DFT results

At the r2SCAN+rVV10 level, rhombohedral Cd₅SSe₄ (space group R3m, rhombohedral) shows a ρ_calc of 5.46 g/cm3, a formation energy ΔEcp relative to the most competing phases of 5 meV atom⁻¹ and an E_coh per atom of 2.79 eV/atom.
At the r²SCAN level, hexagonal CuOsTi (space group P6₃/mmc, hexagonal) shows a ρ_calc of 12.31 g/cm3, a formation energy ΔEcp relative to the most competing phases of 236 meV atom⁻¹, an E_coh per atom of 5.87 eV/atom and a DOS at the Fermi level of 0.37 per eV per atom.
At the r²SCAN level, monoclinic Ba₄Ir₃O₁₀ (space group P2₁/c, monoclinic) shows a ρ_calc of 8.38 g/cm3, a formation energy ΔEcp relative to the most competing phases of -7 meV atom⁻¹, an E_coh per atom of 5.38 eV/atom and a DOS at the Fermi level of 0.24 per eV per atom.
At the r²SCAN level, tetragonal Bi₂InPu (space group P4/mmm, tetragonal) shows a ρ_calc of 11.40 g/cm3, a formation energy ΔEcp relative to the most competing phases of 18 meV atom⁻¹, an E_coh per atom of 2.98 eV/atom and a DOS at the Fermi level of 0.82 per eV per atom.